DFT results

We ran r²SCAN on the (1 0 0) tetragonal CoFeMn2 surface [I-4m2, tetragonal] (slab thickness = 6.9 Å) (remark: doubtful) and found that its work function is 4.58 eV.
We ran LDA on the (0 0 1) monoclinic PtIrCa4 surface [C2/c, monoclinic] (slab thickness = 7.8 Å) and found that its work function is 2.36 eV.
We ran PBEsol on the (1 1 0) tetragonal ZnPt5Co4 surface [P4/mmm, tetragonal] (slab thickness = 3.8 Å) and found that its work function is 5.21 eV.
When the (1 1 0) tetragonal NiRu2GeSi2 surface [P4/mmm, tetragonal] (slab thickness = 6.3 Å) is calculated with vdW-DF2, the work function is 4.79 eV.
We ran r²SCAN on the (1 0 0) orthorhombic Pd2LuSi surface [Pnma, orthorhombic] (slab thickness = 3.6 Å) and found that its work function is 4.08 eV.
We ran v2-sregTM on the (1 0 0) tetragonal IrRuCaSi2 surface [I-4m2, tetragonal] (slab thickness = 4.1 Å) and found that its work function is 4.27 eV.
When the (11-20) rhombohedral Al2Pt4LaMg surface [R-3m, rhombohedral] (slab thickness = 10.7 Å) is calculated with HSE06, the work function is 4.14 eV.
We ran PBEsol on the (010) surface of NbW4Mo [Amm2] (9.5 Å film) (remark: doubtful: the cells may differ in a second way, such as a distortion that only some of them made, so their differences needn't come from the stated change) and found that its work function is 4.32 eV.
We ran BLYP on the (1 0 0) tetragonal Ni3Ta2 surface [P4/nmm, tetragonal] (slab thickness = 7.8 Å) and found that its work function is 3.38 eV.
We ran AM05 on the (11-20) hexagonal PtCoFe surface [P-6m2, hexagonal] (slab thickness = 10.2 Å) and found that its work function is 4.75 eV.
When the (10-10) trigonal AlZnNi4Zr2 surface [P-3m1, trigonal] (slab thickness = 10.5 Å) is calculated with LDA, the work function is 3.94 eV.
When the (1 0 0) orthorhombic NiIr2La2 surface [Immm, orthorhombic] (slab thickness = 4.3 Å) is calculated with r²SCAN, the work function is 2.64 eV.
When the (1 0 0) tetragonal PtTi2Si2 surface [P4/mbm, tetragonal] (slab thickness = 15.4 Å) is calculated with MGGAC, the work function is 4.05 eV.
When a film with its surfaces parallel to the (100) planes of CoRh2W (thickness ≈ 8 Å, indexed as {0001} in the underlying hexagonal cell, Ir substituted for the outermost Co) is calculated with LDA (remark: doubtful), the work function is 5.39 eV.
We ran PBEsol on the (1 0 0) tetragonal MnKSb surface [P4/nmm, tetragonal] (slab thickness = 11.4 Å) (remark: not the ground state) and found that its work function is 2.78 eV.
We ran WC on the (1 1 0) cubic GaZnSc2 surface [Fm-3m, cubic] (slab thickness = 9.3 Å) and found that its work function is 3.31 eV.